cubic indium oxide, Hg incorporated on the In sublattice, charge 0, spin 1/2, on the In site with 6 O at a mean 2.19 Å, about C2 symmetry, nucleus: In with 6 O at 2.13 to 2.23 Å, 2.21 Å from the atom with the most spin, mean of 2 alike by PBEsol on HSE06 geometries (remark: the isotropic part lacks core polarization) → isotropic hyperfine coupling constant a_iso for ¹¹⁵In -26.4 MHz, b(¹¹⁵In) (A∥ = a + 2b) 1.33 MHz
interstitial H near the interface of Al2O3 on Al0.25Ga0.75N(0001), 4.8 Å into the amorphous Al2O3 from interface 1, the Ga face, (0001), of Al0.25Ga0.75N against Al2O3, bonded to 1 O at charge +1, bonded to 1 Al at charge -1 by r2SCAN (remark: one site in one model; shallow levels aren't counted) → thermodynamically stable charge state for E_F at the Al₀.₂₅Ga₀.₇₅N valence band maximum 1 e, stable charge state at the CBM of Al₀.₂₅Ga₀.₇₅N -1 e